Simulation summary

1. amorphous O-In-Ga-Zn (14.3 at.% In, 14.3 at.% Ga and 14.3 at.% Zn, balance O), barium-for-indium substitution, avg. over sites: DFT-r2SCAN (remark: the same calculation in HSE06 failed its lab check; a learned potential made the glass) (−1/0) charge transition level above the VBM 0.33 eV
2. amorphous Al51B49 oxide: r2SCAN with HSE06's shift (remark: a learned potential made the glass) theoretical optical band gap E_g from the Tauc plot 6.682 eV, refractive index at 633 nm 1.574
3. amorphous Ta₀.₆₁Ti₀.₂₆La₀.₁₃O₂.₂₄: r2SCAN+rVV10 (remark: a learned potential made the glass; this method failed its lab check; its conductivities tend to be low) k_AF (T = 600 K) 0.849 W/m·K
4. amorphous Sn₀.₃₉In₀.₂₄Ga₀.₂₁Zn₀.₁₆O₁.₆₂: r2SCAN+rVV10 (remark: a learned potential made the glass; this method failed its lab check; its conductivities tend to be low) k_AF (T = 100 K) 0.440 W/m·K, k_AF (T = 150 K) 0.583 W/m·K, k_AF (T = 200 K) 0.682 W/m·K, k_AF (T = 250 K) 0.750 W/m·K, k_AF (T = 400 K) 0.858 W/m·K, k_AF (T = 500 K) 0.890 W/m·K
5. amorphous silicon aluminum oxynitride (Si₀.₈₇Al₀.₁₃O₁.₃₆N₀.₃₈₄): r2SCAN+rVV10 (remark: a learned potential made the glass) average BEC of Al 2.64 e, average BEC of N -2.05 e, average BEC of O -1.72 e, average BEC of Si 3.18 e
6. amorphous Se₀.₄₇Te₀.₃₉Ge₀.₁₄: r2SCAN+rVV10 (remark: a learned potential made the glass) mass density ρ_m 4.89 g/cc
7. amorphous O-Al-Hf (25 at.% Al and 12.5 at.% Hf, balance O), fluorine-for-oxygen substitution, avg. over sites: DFT-HSE06 (remark: this method failed its lab check; a learned potential made the glass; the carrier often lies away from the defect) (0/+1) charge transition level above the VBM 5.08 eV, (0/+1) charge transition level below the CBM 0.65 eV, (−1/+1) charge transition level above the VBM 4.86 eV, (−1/+1) charge transition level below the CBM 0.88 eV
8. amorphous Hf₀.₄₄Y₀.₃₅Ti₀.₂₁O₁.₈₂: r2SCAN+rVV10 (remark: a learned potential made the glass) average BEC of Hf 4.96 e, average BEC of O -2.48 e, average BEC of Ti 4.60 e, average BEC of Y 3.95 e
9. amorphous Si-N (15 at.% N, balance Si, 2.255 g/cc): r2SCAN+rVV10 (remark: a learned potential made the glass; this method failed its lab check; its conductivities tend to be low) κ_AF(300 K) 0.744 W/m·K, thermal diffusivity a (T = 300 K) 0.448 mm²/s
10. amorphous Ta₀.₆₉Ga₀.₂₆Bi₀.₀₅O₂.₁₉: DFT-r2SCAN (remark: a learned potential made the glass) static dielectric constant 16.432
11. amorphous ZnInOx (Zn:In = 57:43): r2SCAN+rVV10 (remark: a learned potential made the glass) electronic dielectric constant 4.55, static dielectric constant 15.3
12. amorphous Si85Sc9Ta6 oxynitride with 18% N: DFT-r2SCAN (remark: a learned potential made the glass) energy of formation -2.574 eV atom⁻¹
13. amorphous SnZnOx (Sn:Zn = 59:41): r2SCAN with HSE06's shift (remark: a learned potential made the glass) refractive index at 633 nm 2.078
14. amorphous Co₀.₆Fe₀.₂₅B₀.₁₅: DFT-r2SCAN (remark: a learned potential made the glass) dens. 8.155 g/cc, average number of nearest neighbors per atom 12.42, average nearest-neighbor bond length 2.456 Å, formation energy E_f 0.034 eV atom⁻¹
15. amorphous Hf42Y38Zr20 oxide: r2SCAN+rVV10 (remark: a learned potential made the glass) dens. 7.133 g/cc, elastic modulus 146.120 GPa, average coordination number of the cations 6.526, average nearest-neighbor bond length 2.197 Å, formation energy E_f -3.780 eV atom⁻¹
16. amorphous Si₀.₈₂Mg₀.₁₈Ox: r2SCAN+rVV10 (remark: a learned potential made the glass) Cahill-Watson-Pohl minimum thermal conductivity at T = 300 K 1.1 W/m·K, glass-limit thermal conductivity from Cahill's formula for T ≫ Θ_D 1.3 W/m·K, P-wave velocity V_P 5.97 km/s, transverse acoustic velocity 3.55 km/s